Computed values

| crystal | symmetry | case | theory | remark | result |
|---|---|---|---|---|---|
| BH₃ adsorbed on hydroxylated α-cristobalite SiO₂(101) with 4.9 single Si–OH groups per nm² | - | undissociated, 0.61 molecules/nm² | r2SCAN+rVV10 | this method missed its lab check; counts from the monomer, though the vapour can be largely dimers | adsorption energy, defined as E(adsorbate/surface) − E(surface) − E(free adsorbate) -0.93 eV |
| fifth transition state in the aqueous cleavage of the Si-O bond of Si(OH)3-OB(OH)3⁻ (a cluster model of borosilicate glass) by HF with H3O⁺ | - | 3 further explicit waters, etchant at 1 mol/L, its parts already together, associative path; at this point: Si-O breaks | ωB97M-V/SMD//B3LYP-D4 | - | Wiberg bond order between the central Si and the leaving O 0.23; net atomic charge of the silicon centre from intrinsic atomic orbitals 1.95 e; intrinsic atomic orbital (IAO) charge of the departing oxygen -0.74 e |
| bare Cu(111) | - | reaction Ru(EtCp)2 → Ru(EtCp)* + EtCp* (Ru(EtCp)2 = bis(ethylcyclopentadienyl)ruthenium) at a full inhibitor layer of 1-hexyne (bound by BuCCH → C6H9* + ½ H2; 6.1 per nm²), 1.48 nm² cell, gas at 10 Pa | transition-state theory on r2SCAN+rVV10 | not checked against measurements; a structure isn't fully relaxed; a surface atom is drawn up, over an unknown barrier; from a constrained structure, not a true saddle; its electronic state is in doubt; with estimated vibrations | log10(A / s⁻¹) for the reaction from the adsorbed state at 250 °C 13.9; log10 of the forward rate constant from the adsorbed state (s⁻¹) at 250 °C -44.4 |
| the reaction TiF4* + AlCl3* → AlCl3F* + TiF3* on Al-terminated γ-TiAl(110) | - | - | harmonic transition-state theory on r2SCAN+rVV10//rev-vdW-DF2 | the same calculation in rev-vdW-DF2 missed its lab check on barriers; the slab's lower magnetic state isn't used | common logarithm of the rate constant of the forward reaction in s⁻¹ per site, at 200 °C and unit coverages 3.0; common logarithm of the rate constant of the forward reaction in s⁻¹ per site, at 300 °C and unit coverages 4.7; common logarithm of the rate constant of the forward reaction in s⁻¹ per site, at 400 °C and unit coverages 5.9 |
| Cu at the Σ3 (111)[1-10] symmetric tilt grain boundary (coherent twin) in fcc Rh | - | substituting for Rh, 3.2 solute atoms per nm² | LAK + Landauer transport | the same calculation in r2SCAN missed its lab check on pure metals' clean boundaries; may not be converged | impurity-induced excess boundary resistance (resistance × area) 0.136 fΩ m²; resistance–area product (RA) 0.203 fΩ m²; mean reflection coefficient for electrons 31.3 %; ballistic Landauer conductance per unit area 1.538 ×10¹⁵ S/m² |
| defect complex of an oxygen vacancy and an added hydrogen atom near the a-SiO₂/a-InGaZnO₄ heterointerface (model 2) | - | depth in a-SiO₂ = 1.8 Å, relative to interface 2 | DFT-r2SCAN | one site in one model; includes a wider rearrangement of the stack; not checked against measurements | binding energy relative to interstitial H 5.0 Å into amorphous SiO₂, bound positive, Fermi level at the amorphous InGaZnO₄ conduction band edge 0.94 eV |
| gaseous SiHCl3 | - | name: trichlorosilane (TCS) | binary-encounter-Bethe (BEB) theory on Hartree-Fock orbitals with an ωB97M-V threshold | not checked against measurements | peak position of the electron-impact ionization cross section 71 eV |
| aqueous-phase scission of the gallium–nitrogen bond in GaCl₂(H₂O)-NH₂ (a molecular model for GaN) by the OH⁻ ion | - | explicit solvation by 3 extra waters, 1 molar etchant, hydrolytic mechanism | r2SCAN-D4/SMD//B3LYP-D4 | this method missed its lab check; the change with temperature is unreliable; the metal has fewer neighbors than in many solids, so may react far more easily than its film; the metal may hold too few waters; ωB97M-V's barriers on metals are below measured ones | log10 of the per-bond transition state theory rate in s⁻¹ at 80 °C in 1 M etchant 8.9 |
| C₂H₅ adlayer on Al-terminated RuAl(100) | - | lateral cell area: 1.07 nm² | rev-vdW-DF2 | - | work function Φ at 8.4 nm⁻² 4.68 eV; average net Bader charge on each adsorbate at 8.4 nm^-2 -0.71 e; work function Φ at 9.3 nm⁻² 4.73 eV; average net Bader charge on each adsorbate at 9.3 nm^-2 -0.71 e |
| amorphous In-Ga-Zn oxide (In:Ga:Zn = 4:2:3) | - | Ga atom (bonded to 5 O; 3.59 Å from the defect) at an O vacancy (charge +2; the missing O was bonded to 1 In, 1 Ga and 1 Zn; nearest metals Zn at 2.0 Å, Ga at 2.5 Å, In at 2.5 Å, Zn at 3.2 Å and Ga at 3.6 Å) | DFT-r2SCAN | not checked against measurements; a learned potential made the glass; without the cell's charged background, about 0.2 eV higher per unit of positive charge; with the core hole its sign may differ | initial-state Ga 1s core-level binding energy shift relative to the Ga average in the defect-free film 0.58 eV; Ga 1s binding energy shift in the initial-state approximation, relative to the same atom without the defect 0.32 eV |
| Si₃N₄/Si(001) interface | - | Si atom (bonded to 4 Si at 2.37 to 2.50 Å; 2.4 Å from the defect's centre; 2.3 Å into the Si from the interface) at a Si vacancy with added 2 H (charge -1; spin moment 1 μB; 4.3 Å into the Si from the interface) in a stack | HSE06 ΔSCF | atoms' shifts narrowly missed their lab check; one small model of the interface; the mean of any spin-split line; the frozen core made Si's shifts 12% too large in test molecules | Si 2p core-level shift relative to the mean binding energy inside defect-free Si -0.43 eV |
| gas-phase reaction CoCp(C4H6) → Co(C4H6) + Cp | - | C4H6: butadiene | a collision-limit estimate on ωB97M(2)//PBE0-D3(BJ) | not checked against measurements; far from the other functionals; a ground state's spin is unsure | upper-limit estimate of log10(k_∞ / s⁻¹) at T = 200 °C -44.9; upper-limit estimate of log10(k_∞ / s⁻¹) at T = 300 °C -33.3; upper-limit estimate of log10(k_∞ / s⁻¹) at T = 400 °C -25.3 |
| intermediate in the aqueous cleavage of the Si-Si bond of Si(OSiH3)(SiH3)2-SiH3 (a cluster model of silicon under its native oxide) by HF | - | 3 further explicit waters, etchant at 1 mol/L, associative path; at this point: adduct | B3LYP-D4/C-PCM | - | Si-Si bond distance (bond to the leaving group) 2.349 angstrom; Si–F bond distance (new bond) 1.843 angstrom; ∠(new ligand–central atom–leaving group) 86 degrees |
| SiI4 adsorbed on Si(100)-(2×1), with one OH and one H on each dimer, and every OH on the same side of the row | - | coverage 0.85 per nm², intact | ωB97M-V//r2SCAN+rVV10 | not checked against measurements | adsorption energy, defined as E(adsorbate/surface) − E(surface) − E(free adsorbate) -0.72 eV |
| the gas-phase ligand exchange CuCl + Al(C2H5)3 → Cu(C2H5) + Al(C2H5)2Cl | - | - | PW6B95-D3(BJ)//ωB97X-D3(BJ) | not checked against measurements | molar reaction enthalpy Δ_rH at T = 298 K -37.0 kJ/mol |
| wurtzite Al0.75Sc0.25N with B on 8.33% of the cation sites | - | (0001) film at -3% biaxial strain, one quasi-random Al32Sc12B4N48 cell, uniform polarization reversal through the layered hexagonal structure | HSE06 on r2SCAN+rVV10 geometries | not checked against measurements | energy barrier for polarization reversal 339.9 meV per formula unit |
| a-SiCN:H with 39 at.% H (modeled as Si₃₆N₂₂C₂₈H₅₄) | - | reaction Si-N + NH3 → Si-NH2 + H-N of one molecule with one Si-N bond, at one 1.77 Å bond picked as typical, with the attacked Si bonded to 1 N and 3 C, and the leaving N to 3 Si at angles of 113° and 119° to the bond, with the molecule beside it, before it reacts | r2SCAN+rVV10 | the glass is a bond-switching model | attacked-Si Bader charge 2.87 e; Bader charge of the leaving nitrogen -2.33 e; net Bader charge on the reacting molecule's N -1.18 e; q_Bader(transferred H) 0.41 e |
| Ru (0001), bare | - | (cyclopentadienyl)tris(dimethylamido)hafnium adsorbed on a full inhibitor layer of 1-hexyne (bound by BuCCH → C6H9* + ½ H2; 6.3 per nm²), slab cell with a surface area of 1.57 nm² | r2SCAN+rVV10 | - | min. d(H···H) between adsorbate and inhibitor 2.16 angstrom; vertical distance of the precursor's Hf above the undisturbed layer's highest heavy atom 4.1 angstrom; q_Bader of the adsorbed molecule 0.01 e |
| As + Bi system (two neutral atoms in free space) | - | pair energy minus the sum of the isolated-atom energies, lowest state found | scalar-relativistic PBE0 | not checked against measurements; lacks spin-orbit coupling, which matters here | E_int at R = 1.8 Å 4.369 eV; E_int at R = 2 Å -0.647 eV; E_int at R = 2.2 Å -2.488 eV |
| Pd | Fm-3m | interstitial N, another low site, N next to 6 Pd, 1.96 Å from the nearest ideal Pd site | RPBE on rescaled r2SCAN geometries | not checked against measurements; run without spin, though r2SCAN would give the crystal moments | relative energy E_rel with respect to the site most favoured by r2SCAN (N with 4 neighbouring Pd, no zero-point correction) 0.03 eV |
| gaseous MoCpH(CO)2⁻ | - | doublet, anion of: dicarbonyl(cyclopentadienyl)hydridomolybdenum | ωB97X-D3(BJ) | - | shortest centre–ligand Mo–C bond distance 1.925 angstrom; largest Mo–C separation between centre and ligand 2.403 angstrom; distance from central Mo to ligand H 1.749 angstrom; C-Mo-C bond angle 78 degrees; ∠(C–Mo–Cp)_min 130 degrees; widest C-Mo-Cp bond angle 131 degrees |
| ZnGaInO₄ | #10 | Cr_Ga, Ga and Zn ordered in rows, charge +2, spin 1/2, about Cs symmetry, nucleus: In with 6 O at 2.14 to 2.40 Å, 3.61 Å from the atom with the most spin | PBEsol on HSE06 geometries | - | indium-115 quadrupole coupling constant eQV_zz/h 243 MHz; integrated spin magnetization in the atom's Voronoi volume 0.000 electrons |
| CoSi | #198 | - | RPBE on rescaled r2SCAN geometries | not checked against measurements | bulk Sharvin conductance per unit area in the [1-10] direction at 300 K 0.0755 ×10¹⁵ S/m² |
| the gas-phase reaction MoO2Cl2 + H2 → MoO2HCl + HCl | - | - | transition-state theory on PBE0-D3(BJ) | not checked against measurements | log10 of the rate per molecule in s⁻¹ at a co-reactant partial pressure of 100 Pa and 200 °C -10.9; log10 of the rate per molecule in s⁻¹ at a co-reactant partial pressure of 100 Pa and 300 °C -8.3; log10 of the rate per molecule in s⁻¹ at a co-reactant partial pressure of 100 Pa and 400 °C -6.4 |